{"compound": "orthorhombic PtSi", "space_group": "Pnma, no. 62", "system": "(001) plane strained biaxially by -3%", "method": "PBEsol", "longest Si bond length in the first coordination shell [Å]": 2.761, "εzz (z normal to the (001) plane) [%]": 3.244}
{"compound": "Ge1 Ir1 Pd5 Si2", "space_group": "Amm2, no. 38", "method": "r2SCAN", "longest Si bond length in the first coordination shell [Å]": 2.941}